Simulation summary

When the reaction SiH3* → SiH2* + H* (decomposition of an adsorbed fragment; the group's H moves to a surface N atom that is two bonds from its site, and its Si atom bonds to a surface In atom that is three or more bonds from its site) at two bonded surface atoms (In-H and N-SiH3) on otherwise clean InN(10-10) (1.61 nm² cell) is calculated with r2SCAN+rVV10, the d(H–N) at the TS (bond formed) is 1.41 Å, the d(Si–In) at the TS (bond formed) is 3.37 Å, the TS bond length of the Si–H bond that is cleaved is 1.84 Å and the lower-bound estimate of the transition structure's imaginary frequency is 1425 1/cm.